First-principles data

Crystal; Space group; Case; Method; ¹¹B→¹⁰B isotope shift of the harmonic frequency for the defect's B atom [cm^-1]
wurtzite GaN; P63mc; B on Ga's site next to a vacancy of N, charge +3, Cs symmetry, local vibrational mode: the 2nd highest of 9; DFT (r2SCAN); 30.4